Calculated properties

(dimethylamino)trimethylsilane adsorbed on amorphous HfO2 with 6.7 F per nm² (1.19 nm² cell) was studied in r²SCAN+rVV10 (remark: one patch of a glass that a learned potential made; the slab has a lower form), where its shortest distance from the molecule's N to the surface's Hf equals 2.53 angstrom, its percentage elongation of the most stretched Si-N bond of the adsorbate equals 5 % and its total Bader charge of the adsorbed molecule equals 0.07 e.